Computed values

- thortveitite-type scandium pyrogermanate: r²SCAN, without spin-orbit coupling mean electron effective mass 2.57 m_e